First-principles data

formula; symmetry; case; functional; density of states within about 0.4 eV of the Fermi level [states/eV per atom]
PtAu2; I4/mmm; Ni substituting for Pt, 1 in 9; HSE; 0.336
Zr2Ti5NiSi8; Pm; neutral Si vacancy (site 3 of 8), 32-atom cell; HSE; 0.417
CN₃Nb₃Ti; Pm3̄m; V_C⁰, 32-site supercell; r²SCAN; 0.437
C₆Hf₂Si₃W; P3m1; -; N12; 0.210